DFT results

hexagonal AlPd$_{2}$Y [P6$_{3}$/mmc] by r2SCAN meta-GGA => dissimilarity of the filled palladium d states to those of copper 0.42 eV
Pd2HgIn [Fm-3m] by r2SCAN meta-GGA => dissimilarity of the filled palladium d states to those of copper 0.06 eV
Pd2PbSb [P-6m2] by r2SCAN meta-GGA => dissimilarity of the filled palladium d states to those of copper 0.17 eV
cubic Pd$_{2}$MgY [Fm$\bar{3}$m] by r2SCAN meta-GGA => dissimilarity of the filled palladium d states to those of copper 0.44 eV